DFT results

r2SCAN gives TaBO4 (I41/amd) an isochoric thermal pressure coefficient γV at 300 K from r²SCAN of 2.63 MPa/K.